First-principles data

diamond cubic Si in Fd-3m, Al on Si's site next to Ga on Si's site, charge -1, spin 1/2, about C3v symmetry, nucleus: Si with 4 Si at 2.35 to 2.36 Å, 3.71 Å from the atom with the most spin, mean of 3 alike | r2SCAN on HSE06 geometries (remark: the isotropic part lacks core polarization) | isotropic part of the ²⁹Si hyperfine tensor: -23.2 MHz | anisotropic HF interaction constant b for ²⁹Si (defined by A∥ = a + 2b): -4.15 MHz